Calculated properties

Within optB88-vdW, the (10-10) facet of trigonal Ta2NbC3 [P-3m1] (5.4-Å-thick slab) (remark: doubtful: it includes the strain energy of another functional's geometry) is found to have an E_surf of 3.55 J m-2.
The (110) facet of tetragonal BaCrO4 [I41/amd] (5.6-Å-thick slab) was studied in PET-OMAD-S (machine-learned potential), where its E_surf equals 0.34 J m-2.